First-principles data

PBEsol run on L12 Pd3Sn finished: bulk modulus B0 = 179 GPa
HSE06 run on KSc2NbO6 in R3 finished: calculated band gap Eg = 5.1 eV